First-principles data

ThCr2Si2-type YIr₂Si₂, monocrystalline with (001) top facet, current flow in the plane of that facet and normal to [100], zero surface specularity by r2SCAN + a Boltzmann size-effect model (remark: not checked against measurements; its bulk resistivity comes from a calculation that missed its lab check) → square-wire resistivity at 295 K (5 nm wide) 74.6 μΩ cm, square-wire resistivity at 295 K (10 nm wide) 49.9 μΩ cm, square-wire resistivity at 295 K (20 nm wide) 37.1 μΩ cm
anatase (TiO₂), H interstitial (Hᵢ) by HSE06 + a hydrogenic model with r2SCAN's band mass (remark: the host's gap is unsure) → transition level above valence band (+1/0) 3.68 eV, transition level below conduction band (+1/0) 0.00 eV